- hexagonal CsBaSb (space group P6₃/mmc, #194): HSE06 volume per atom 42.5 Å³ per atom
- CdSiO3 (space group Pm-3m): LDA (remark: doubtful: it includes the strain energy of another functional's geometry) ΔHf -2.18 eV per atom [lab value: CdSiO3 (phase not stated): formation enthalpy -271.06 kcal/mol, or -2.3509 eV/atom (298 K)]
- orthorhombic Mn₂Cu₅Ni₅ (space group Pmm2, #25), 1 + 1 superlattice: HSE06 (remark: not the ground state) calculated band gap 0.00 eV
- Ag (space group Im-3m): WC average DOS within approximately ±0.4 eV of the Fermi level 0.281 states/eV per atom
- hexagonal V₂CoNiSi₂ (space group P-6m2, #187), 1 + 1 superlattice: PET-OMat-S (machine-learned potential) elastic Debye temperature θD 495.6 K
- BSiGeAs (space group I212121), 1 + 1 superlattice: r²SCAN (remark: doubtful: the gap is so narrow that the bands may be inverted) directional harmonic mean hole mass ⟨1/mh*⟩⁻¹ 0.215 mₑ
- tetragonal RuIrNi₄Al₂C (space group P4/mmm, #123), 2 + 2 superlattice: PBEsol R(589 nm) 56.91 %, refractive index at 589 nm 2.658, optical extinction coefficient at a wavelength of 589 nm 3.361, refractive index at 193 nm 2.164, optical extinction coefficient at a wavelength of 193 nm 1.859
- monoclinic AgPtCu₂ (space group P2/c, #13), 4 + 4 superlattice: PBEsol ΔHf -0.01 eV per atom
- trigonal BaGaSnH (space group P3m1, #156): RPA@r²SCAN ΔHf -0.60 eV per atom
- orthorhombic SrAuSn₂ (space group Cmcm, #63): PBEsol calculated band gap 0.00 eV
- Y3GaN (space group Pm-3m): HSE06 average DOS within approximately ±0.4 eV of the Fermi level 0.319 states/eV per atom
- trigonal PdAuNiSn₂ (space group P3m1, #156): PBEsol average DOS within approximately ±0.4 eV of the Fermi level 0.389 states/eV per atom
- monoclinic SrY₂Se₂S₂ (space group P2, #3), 2 + 2 superlattice: HSE06 volume per atom 28.7 Å³ per atom
- orthorhombic Ta₄VW (space group Pmmm, #47), 2 + 2 superlattice: r²SCAN ΔHf -0.02 eV per atom
- orthorhombic Mn₂FeCo (space group Amm2, #38), 1 + 1 superlattice: r²SCAN average distance from Fe to its 11 nearest neighbors 2.405 Å
- Fe2Ni5Pd5 (space group Pmmm), 1 + 1 superlattice: EAM (force field) G_VRH 49.68 GPa, E_VRH 134.7 GPa, polycrystalline Poisson's ratio ν (Hill average) 0.356, isotropic aggregate VP 4.698 km s⁻¹, polycrystalline shear wave velocity 2.221 km s⁻¹, elastic Debye temperature θD 317.4 K
- tetragonal LiHg₂InSe₂S₂ (space group P-4, #81), 2 + 2 superlattice: MACE-MPA-0 (machine-learned potential) volume per atom 26.9 Å³ per atom
- monoclinic MoWSiGe₃ (space group Cm, #8), 2 + 2 superlattice: PBEsol elastic Debye temperature θD 535.9 K
- tetragonal Ti₂Fe₄AlGa (space group P4/mmm, #123), 1 + 1 superlattice: PBEsol magnetic moment 0.14 μB/atom
- monoclinic TaNbGaC (space group Pc, #7), 2 + 2 superlattice: r²SCAN average DOS within approximately ±0.4 eV of the Fermi level 0.325 states/eV per atom
- trigonal Mo₃MnSn₂C₂ (space group P3m1, #156): PBEsol average DOS within approximately ±0.4 eV of the Fermi level 0.692 states/eV per atom, spin polarization near the Fermi level -14.72 %, maximum local spin moment 1.173 Bohr magnetons
- rhombohedral Ag₂AlGaO₄ (space group R-3m, #166), 2 + 2 superlattice: r²SCAN+D3(BJ) CBM effective mass 0.47 mₑ
- ReSTe (space group F-43m): PBEsol ΔHf -0.42 eV per atom
- hexagonal AgAuIn₄ (space group P-6m2, #187), 3 + 3 superlattice: HSE06 ΔHf -0.06 eV per atom